DFT results

- B1 lead sulfide (110), 10.6 Å thick layer: rSCAN electron affinity (EA) 4.30 eV; vs experimental value: PbS (Fm-3m): electron affinity = 4.6 eV (300 K)